Simulation summary

MACE-MPA-0+D3(BJ) (machine-learned potential) run on orthorhombic OsK2O2Br2Cl2 (Fmmm, no. 69) finished: maximum zone-centre phonon frequency ω_max of the modelled cell = 901.1 cm^-1
MS0 run on monoclinic RbSiH2 (C2, no. 5), under biaxial strain of -1% in the (100) plane finished: strain energy = 0.368 meV/atom, avg. in-plane stress (+ = tension) = -0.195 GPa
PBEsol run on orthorhombic CrHf2N3 (Immm, no. 71), under biaxial strain of -1.5% in the (001) plane finished: cell volume per atom = 10.4 Å^3/atom
r²SCAN run on tetragonal Ti4Ag (I4/mmm, no. 139), [100], [001] shear strain component = +1.5% finished: lowest Γ-point phonon frequency excluding acoustic modes (imaginary reported as negative) = 98.86 cm^-1
PBEsol run on orthorhombic SrGe4Se5 (Immm, no. 71) (remark: doubtful) finished: average high-frequency dielectric constant = 28.33, static refractive index n(0) averaged over directions = 5.323
PBEsol run on SrTa2Pt2 (I4/mmm) finished: cell volume per atom = 21.6 Å^3/atom
PBEsol run on tetragonal yttrium nickel borocarbide (I4/mmm, no. 139), under biaxial strain of +2.4% in the (100) plane finished: λ_e-ph = 0.706, electron mean free path (EMFP) at 300 K = 3.816 nm
LDA run on monoclinic SnAu (P21/m, no. 11) finished: formation energy = -0.13 eV/atom; vs measured: SnAu (nickel arsenide structure, P63/mmc): formation enthalpy -31 kJ/mol
HSE06 run on Au2In3Sn (P-4m2) (remark: without LO-TO splitting) finished: ω_max(Γ) = 143 cm^-1
rVV10 run on monoclinic Sn3Se4TeS (Cm, no. 8), at the lattice parameters of Pt3Se4TeS finished: density of states within about 0.2 eV of the Fermi energy = 0.310 states/eV per atom
rVV10 run on trigonal MnCd2I6 (P-31m, no. 162), at the lattice parameters of Ca2MnI6 (remark: without LO-TO splitting) finished: ω_max(Γ) = 133 cm^-1
r2SCAN+D3(BJ) run on monoclinic YLaO4 (Cm, no. 8) finished: cell volume per atom = 14.0 Å^3/atom
r2SCAN+rVV10+SOC run on tetragonal Mg4ZnSe2Te3 (I-4m2, no. 119) finished: cell volume per atom = 29.3 Å^3/atom
PBEsol run on tetragonal CZGSe (I-4, no. 82) finished: Voigt–Reuss–Hill shear modulus = 29.46 GPa, aggregate Young's modulus Y (VRH) = 77.47 GPa, elastic constant C11 = 94.50 GPa, elastic constant C12 = 57.54 GPa, elastic constant C13 = 57.60 GPa, elastic constant C33 = 93.60 GPa
PET-OMat-S (machine-learned potential) run on trigonal Zn6Hg2S5Se3 (P3m1, no. 156) finished: Voigt–Reuss–Hill shear modulus = 25.20 GPa, aggregate Young's modulus Y (VRH) = 66.02 GPa, elastic constant C11 = 89.11 GPa, elastic constant C12 = 42.32 GPa, elastic constant C13 = 36.12 GPa, elastic constant C33 = 115.1 GPa
LDA run on hexagonal SrRbCO3F (P-6m2, no. 187), under biaxial strain of -1% in the (10-10) plane finished: theoretical E_g^dir = 4.150 eV
r²SCAN run on tetragonal CdCu2Sr2O2Se2 (I4/mmm, no. 139), at the lattice parameters of Sr2Cu2ZnO2Se2 finished: lowest Γ-point phonon frequency excluding acoustic modes (imaginary reported as negative) = -202.4 cm^-1
r2SCAN-L run on TiTaZrAl5 (P4/mmm) finished: density of states within about 0.2 eV of the Fermi energy = 0.407 states/eV per atom
r2SCAN-L run on tetragonal CuRu3Si2 (P4/mmm, no. 123) finished: density of states within about 0.2 eV of the Fermi energy = 0.777 states/eV per atom
rVV10 run on AsSeCl (C2/m), at 1 GPa finished: lattice parameter along the a axis = 12.29 Å, unit-cell parameter b = 3.763 Å, c-axis length = 6.511 Å, density ρ = 4.273 g cm⁻³, ⟨d_NN⟩ = 2.656 Å, min. Se–1NN distance = 2.587 Å
PBEsol run on tetragonal Al3Ni4Nb2Ge3 (I4/mmm, no. 139), external pressure of 5 GPa (remark: without LO-TO splitting) finished: ω_max(Γ) = 346 cm^-1
HSE06 run on alpha-calcium fluoride, relaxed from the fluorite structure finished: theoretical bandgap = 9.35 eV; vs measured: band gap 12.0 eV (298 K)
PET-OMAD-S (machine-learned potential) run on Cs2TiCl4Br2 (C2/m) (remark: without LO-TO splitting) finished: ω_max(Γ) = 321 cm^-1
HSE06 run on monoclinic ZrCaGeO5 (C2/c, no. 15) finished: formation energy = -2.84 eV/atom
HSE06+D3(BJ) run on trigonal VZrI6 (P-31m, no. 162) (remark: not the ground state) finished: total magnetic moment per atom = 0.37 μB/atom
PBEsol run on trigonal Pd2LaCaSb2 (P-3m1, no. 164) finished: formation energy = -1.01 eV/atom
r²SCAN run on orthorhombic Cd3Mg2Se2Te3 (Imm2, no. 44) finished: cell volume per atom = 31.9 Å^3/atom
PBEsol run on cubic Bi3Ir4Hf4Sb (P-43m, no. 215) finished: cell volume per atom = 21.4 Å^3/atom
r²SCAN run on rhombohedral Y6PO12 (R-3, no. 148) (remark: without LO-TO splitting) finished: ω_max(Γ) = 667 cm^-1
PBEsol run on cubic SnIrScMg (F-43m, no. 216) finished: reciprocal of the direction-averaged inverse hole effective mass = 0.446 m₀, Voigt–Reuss–Hill shear modulus = 38.96 GPa, aggregate Young's modulus Y (VRH) = 106.2 GPa, elastic constant C11 = 140.3 GPa, elastic constant C12 = 122.7 GPa
r²SCAN run on tetragonal Mg4Sr2Ba2Si3Ge (I4mm, no. 107) finished: density of states within about 0.4 eV of the Fermi energy = 0.096 states/eV per atom
PBEsol run on Ba3SnTi2O9 (P-3m1) finished: cell volume per atom = 13.0 Å^3/atom